Computed values

Compound	Case	Method	Remark	E_ads (negative for stable adsorption) [eV]
AlMe2Cl adsorbed on α-quartz SiO2(10-10) with 7.6 vicinal silanols per nm²	coverage 0.76 per nm², intact	RPA@PBEsol//r²SCAN+rVV10	not checked against measurements; counts from the monomer, though the vapour can be largely dimers	-1.18